Task: estimate the PBE0-D3(BJ) result for gaseous [Cd(OEt)2]2.
Answer: shortest Cd-O distance, centre to ligand 2.001 Å, upper end of the range of central Cd to ligand O distances 2.151 Å, intrinsic atomic orbital (IAO) charge of the central Cd atom 1.45 e, atoms-in-molecules (AIM) charge of the central Cd atom 1.25 e and interatomic distance between the two central atoms 3.349 Å